Calculated properties

With TASK, we obtain for Cs2PbBr2ClI in I4mm a CBM effective mass of 0.30 m₀. Calculations on La₂S₂HF in P-6m2, No. 187 with r2SCAN yield a directionally averaged hole effective mass (harmonic mean) of 1.043 m₀ and a highest phonon frequency at q = 0 for the cell used in the calculation of 982.8 cm-1.